DFT results

crystal, case, functional, remark, result
"breaking of the Si-O bond in a cluster model of SiO₂, Si(OSiH₃)₂F-OSiH₃, on reaction with H₂PO₄⁻ in the aqueous phase", "3 additional explicit water molecules, 1 M etchant, associative mechanism", LC-ωPBE-D3(BJ)/SMD//B3LYP-D4, this method missed its lab check, "reactant-complex free energy at 25 °C, referenced to the free reactants 32.6 kJ mol⁻¹; free energy of the adduct intermediate relative to the isolated reactants at 25 °C 16.5 kJ mol⁻¹; Gibbs energy of the Si–O cleavage/H-transfer transition state TS2 at 25 °C relative to the reactants at infinite separation 35.5 kJ mol⁻¹; G_rel of the product complex (25 °C, reference: infinitely separated reactants) 16.8 kJ mol⁻¹"
Si–C bond cleavage in the low-k organosilicate cluster model Si(OSiH₃)₃–CH₃ by OH⁻ with N(CH₃)₄⁺ in aqueous solution, "explicit solvation by 3 extra waters, 1 molar etchant in preassociated form, associative channel", r²SCAN-D4/SMD//B3LYP-D4, this method missed its lab check, "reactant-complex free energy at 25 °C, referenced to the free reactants 32.5 kJ mol⁻¹; activation free energy from the separated reactants to the first transition state (Si–O bond formation) at 25 °C 54.9 kJ mol⁻¹; free energy of the adduct intermediate relative to the isolated reactants at 25 °C 20.6 kJ mol⁻¹; G(TS2) − ΣG(isolated reactants) for Si–C bond breaking with H transfer at 25 °C 128.2 kJ mol⁻¹; G_rel of the product complex (25 °C, reference: infinitely separated reactants) -110.2 kJ mol⁻¹"
cleavage of the Si–O bond of Si(OH)₂F-OH by F⁻ in water, "3 additional explicit water molecules, 1 M etchant, associative mechanism", r²SCAN-D4/SMD//B3LYP-D4, this method missed its lab check, "reactant-complex free energy at 25 °C, referenced to the free reactants -6.1 kJ mol⁻¹; activation free energy from the separated reactants to the first transition state (Si–F bond formation) at 25 °C 14.8 kJ mol⁻¹; free energy of the adduct intermediate relative to the isolated reactants at 25 °C -3.3 kJ mol⁻¹; Gibbs energy of the Si–O cleavage/H-transfer transition state TS2 at 25 °C relative to the reactants at infinite separation 59.2 kJ mol⁻¹; G_rel of the product complex (25 °C, reference: infinitely separated reactants) -2.2 kJ mol⁻¹"
"Ga–N bond scission in Ga(OH)₂(H₂O)-NHGa(OH)₂(H₂O), a molecular model of GaN, via acidic hydrolysis with H₃O⁺ in water", "3 more waters included explicitly, 1 mol dm⁻³ etchant, proceeds by hydrolysis", LC-ωPBE-D3(BJ)/SMD//B3LYP-D4, "this method missed its lab check; includes the metal's uptake of water; the metal may hold too few waters; forms with a further bridge, which can be much lower, were left out", "reactant-complex free energy at 25 °C, referenced to the free reactants -19.7 kJ mol⁻¹; transition-state Gibbs energy with respect to the separated reactants (Ga–N scission, 25 °C) 46.5 kJ mol⁻¹; G_rel of the product complex (25 °C, reference: infinitely separated reactants) -44.4 kJ mol⁻¹"